GGA-PBEsol predicts that SrZn4 (#139) has a D(E) averaged from about 0.2 eV below to about 0.2 eV above E_F of 0.363 states/eV per atom, a direction-averaged Drude plasma frequency of 5.826 eV, a bare in-plane plasma frequency ω_p,ab of 5.730 eV, a free-carrier plasma energy in the c direction of 6.013 eV, a ρ × λ (directional average) of 13.19 10⁻¹⁶ Ω m² and an in-plane ρλ product of 13.61 10⁻¹⁶ Ω m².

AM05 gives SrAg5Cd (#119) a mean atomic volume of 20.2 Å3/atom.

r²SCAN gives CuIn3As2S2 (#115) (on the lattice of CuIn3P2S2) a nearest-neighbor distance averaged over all atoms of 2.452 Å and a ⟨d⟩ from the As site to its 4 NNs of 2.570 Å.

LDA predicts that ordered Rb0.5K2.5P (#156) (remark: doubtful: it includes the strain energy of another functional's geometry) has a ΔE_f of -0.27 eV atom⁻¹.

HSE gives Cu2TeF6 (P-31m) (remark: without LO-TO splitting) a highest optical phonon frequency at Γ of 482 1/cm.

GGA-PBEsol gives Ca2AuN (R3m) an orientationally averaged effective hole mass (harmonic average) of 2.818 m0, a Hill-averaged shear modulus G_H of 31.36 GPa, an isotropic Young's modulus in the Voigt–Reuss–Hill (VRH) scheme of 80.51 GPa, an elastic stiffness coefficient c11 of 101.6 GPa and an elastic stiffness coefficient c12 of 43.23 GPa.

GGA-PBEsol gives CrB-type yttrium monosilicide (#63) (+3% biaxial strain in the (100) plane) (remark: without LO-TO splitting) a highest optical phonon frequency at Γ of 310 1/cm.

SG4 predicts that SnPb3Te4 (#221) has a shear sound speed (polycrystalline) of 1.873 km/s and a Θ_D (elastic) of 194.1 K.